Calculated properties

ordered In0.5Ga0.5S (space group R3m), nanosheet, thickness 1 layer / SevenNet-0+D3(BJ) (machine-learned potential) / energy of cleavage 0.28 J/m^2
Mn2BaSb2 (space group I4/mmm), Sr_{Ba}, sublattice concentration 1/5 / PBE (remark: doubtful) / total spin moment m_s of the cell 0.000 μB
ordered Sn0.25Si0.75 (space group Fmm2) / optB88-vdW / E_f 0.23 eV per atom
ordered Ge1.5Si1.5N4 (space group Pm), neutral V_{N} (site 6 of 8), 28-atom cell, chemical potentials of the pure elements / rVV10 (remark: doubtful: it includes the strain energy of another functional's geometry) / formation energy E_f 3.04 eV